{"compound": "OH-terminated α-cristobalite SiO2(101) (4.9 single silanols/nm²)", "system": "etch step (*NH)(*O)2SiF + HF(g) + NH3(g) → (*O)2SiF2···*NH2 + NH3(g) (HF adding across the Si-N back bond, with NH3 as the proton's relay; NH in place of one of the site's O neighbours), 1.63 nm² supercell", "method": "ωB97M-V//r2SCAN+rVV10", "remark": "r2SCAN+rVV10 missed its lab check on barriers; a higher saddle may lie on the way; the saddle covers only a later part of the step", "E_a from the adsorbed state [eV]": 0.55, "energy of the transition state relative to the isolated reactants [eV]": -0.82, "overall activation energy with desorption included, taken as the largest climb from any state to a later one [eV]": 0.87}